Compound	Case	Method	Remark	Result
interstitial H at the Σ3 (111)[1-10] symmetric tilt grain boundary in CsCl-type RhAl	most stable site, one solute atom per 0.61 nm²	r²SCAN	-	distance from the H solute to the nearest Rh atom 1.73 Å; distance from the H solute to the nearest Al atom 2.19 Å; H solute Voronoi volume 9.9 Å3
charge-compensated Al-doped tetragonal Hf0.75Zr0.25O2 (P42/nmc) with Al on 12.5% of cation sites and vacancies on 3.12% of O sites	relaxed lattice parameters and positions (zero stress), one Hf21Zr7Al4O62 SQS, no configurational averaging	r²SCAN+rVV10	the tetragonal cell is distorted, and is tetragonal only on average	crystal density 8.682 g cm⁻³; ω_eff of the polar phonons 211 cm^-1
monoclinic (P21/c) HfO2 with Al on 6.25% of the cation sites, Ce on 3.12% of the cation sites and compensating vacancies on 1.56% of the O sites	stress-free, one quasi-random Hf29Al2CeO63 cell	r²SCAN+rVV10	-	effective number of nearest neighbors of Al 5.2; mean bond length of aluminum atoms 1.932 Å; effective number of nearest neighbors of Hf 6.6; mean bond length of hafnium atoms 2.121 Å; effective number of nearest neighbors of Ce 6.5; mean bond length of cerium atoms 2.248 Å
SmAlO3 with the perovskite structure	orthorhombic Pnma, fully relaxed, pseudocubic setting with a ≤ b ≤ c	GGA-PBEsol	the same calculation in r2SCAN+rVV10 missed its lab check	soft phonon frequency for polarization along a 205 cm^-1; soft-mode frequency along the b axis 198 cm^-1; soft TO mode frequency for E ∥ c 198 cm^-1; relative contribution of the soft mode to the lattice dielectric constant along a 0.65; soft-mode fraction of the ionic dielectric constant along b 0.34; soft-mode dielectric strength normalised to the sum over all polar phonons (E ∥ c) 0.34
Ca_Al at the 180° (10-10) domain wall in wurtzite AlN	IDB* boundary (zigzag), defect carrying charge -1, sheet density of one defect per 185 Å², wall translated with a flat profile	LDA on r²SCAN+rVV10 geometries	not checked against measurements; uncorrected for its images' field, which can attract the wall	Ea for the wall step through the defect, easier direction 5.564 eV; migration barrier for the domain-wall step through the defect, harder direction 5.891 eV; largest overall uphill energy for the domain wall to get past the defect, easier of the two directions 5.954 eV; maximum cumulative energy rise as the domain wall passes the defect, harder direction 5.954 eV
polar Pca2₁ Hf0.5Zr0.5O2 containing Lu on 18.8% of cation sites together with compensating O-site vacancies on 4.69% of O sites	fully relaxed (zero stress), one Hf13Zr13Lu6O61 SQS realization, single ferroelectric domain, Voigt axes 1 ∥ long lattice vector and 3 ∥ P counted from fluorite	DFT-LDA	not checked against measurements; the polar phase is strongly distorted	C44 68 GPa; C55 62 GPa; C66 89 GPa
m-HfO2	La–vacancy complex (La_Hf–V_O), charge -2, spin 1/2, on the O site with 3 Hf at a mean 2.08 Å, about C1 symmetry, nucleus: O with 4 Hf at 2.15 to 2.31 Å, 3.96 Å from the atom with the most spin	HSE	-	p-orbital spin population in the atom's PAW sphere 0.007 electrons
organosilicate glass (SiCOH) with CH3/Si = 1 (Si22C22O33H66 model)	one Xe atom, one amorphous cell, at the diffusion path's bottleneck, nearest atom 0.87 Å from its center in the gas-free matrix, minimum penetrant–matrix distance Xe–H 2.90 Å	rev-vdW-DF2 on r²SCAN+rVV10 geometries	not checked against measurements; the glass is a bond-switching model; a lower path may be missing	energy barrier for permeation from the gas phase to the highest saddle point on the most favourable path through the glass 0.61 eV; overall diffusion barrier along the optimal minimum-energy path (MEP) through the glass, referenced to the lowest-energy site 0.88 eV